## FrRbTiCl$_6$ (F-43m), in the unit cell of FrCsTiCl$_6$
HSE06 results
remark: without LO-TO splitting
highest optical phonon frequency at Γ: 326 cm^-1

## Rh$_5$Au (P4/mmm)
PBEsol results
remark: without LO-TO splitting
highest optical phonon frequency at Γ: 241 cm^-1